Computed values

CuAu-ordered CuAlSe2 was studied in r2SCAN+rVV10, where its lattice parameter a equals 3.868 Å, its c lattice constant equals 5.690 Å, its D_calc equals 4.846 g/cm³ and its average distance from each atom to its closest neighbor equals 2.458 Å. As measured, CuAlSe2 (chalcopyrite, I-42d) has a density of 4.7 g/cm³. Within DFT (LDA), InGaAlSb3 (Cm) is found to have a volume of 30 Å³/atom. Cd2MgHg2ZnS6 (Cm) (-1% biaxial strain in the (001) plane) was studied in DFT-r2SCAN, where its theoretical energy band gap equals 1.2 eV. TaNi (P4/mmm) was studied in DFT-r2SCAN, where its phonon-limited basal-plane resistivity at room temperature equals 16.60 μΩ cm, its phonon-limited resistivity along the c axis at room temperature equals 15.57 μΩ cm, its dimensionless electron–phonon coupling λ_el-ph equals 0.659 and its conduction-electron mean free path at room temperature equals 4.131 nm.